Simulation summary

- Li3Au3In2 in R3m: DFT-r2SCAN N(EF) with SOC 0.27 per eV per atom